First-principles data

DFT-r2SCAN predicts that non-crystalline W51Zr13B36 (remark: a learned potential made the glass; not converged) has a Seebeck coefficient S at 300 K of 2.3 μV K⁻¹.
DFT-r2SCAN predicts that glassy W56Pd5N39 (remark: a learned potential made the glass; not converged) has a Seebeck coefficient S at 300 K of -4.2 μV K⁻¹.
DFT-r2SCAN predicts that glassy Mo44Ti10W6B40 (remark: a learned potential made the glass; not converged) has a Seebeck coefficient S at 300 K of 0.1 μV K⁻¹.
DFT-r2SCAN predicts that amorphous Zr72Ni22Mo6 (remark: a learned potential made the glass; not converged) has a Seebeck coefficient S at 300 K of 1.5 μV K⁻¹.
DFT-r2SCAN gives non-crystalline Cu75La25 (at.%) (remark: a learned potential made the glass; not converged) a Seebeck coefficient S at 300 K of 0.1 μV K⁻¹.
DFT-r2SCAN gives amorphous Zr67N33 (remark: a learned potential made the glass; some cells are partly ordered; not converged) a Seebeck coefficient S at 300 K of 0.6 μV K⁻¹.
DFT-r2SCAN predicts that amorphous B40Mo31W19Ti10 (remark: a learned potential made the glass; not converged) has a Seebeck coefficient S at 300 K of 1.3 μV K⁻¹.
DFT-r2SCAN predicts that non-crystalline Ir39Ti33Zr28 (remark: a learned potential made the glass; not converged) has a Seebeck coefficient S at 300 K of 3.8 μV K⁻¹.